First-principles data

At the PBEsol level, SnCuSb₂ (R3m) shows a formation energy of 0.23 eV/atom.
According to PBEsol, MgZnO2 (C2/m) has a formation energy of -2.11 eV/atom.